Calculated properties

## Ba₃Cu₂O₅(010) surface (Immm), 8.1 Å thick layer
DFT-PBEsol results
E_vac − E_F: 3.3 eV

## ZrIrAs(100) surface (Imm2), 8.3 Å thick layer
r2SCAN+rVV10 results
E_vac − E_F: 4.4 eV

## Mn₃Ga₂Al(100) surface (Cmmm), 5.7 Å thick layer
HISS results
E_vac − E_F: 4.4 eV

## Sc₅Au₄In(101) surface (P4/mmm), 9.9 Å thick layer
DFT-HSE06 results
E_vac − E_F: 3.8 eV

## HfPd6Zn5 (Cmmm), (010) surface, 18.1 Å film
HSE12 results
E_vac − E_F: 4.2 eV

## MnPdNiGa(100) surface (I4̄m2), 5.7 Å thick layer
MGGAC results
E_vac − E_F: 4.4 eV

## La₃BiSe₂(101̄0) surface (P3̄m1), 11.4 Å thick layer
DFT-r2SCAN results
E_vac − E_F: 2.9 eV

## Al₂AsBi(110) surface (I4̄2d), 6.4 Å thick layer
TPSS results
E_vac − E_F: 4.8 eV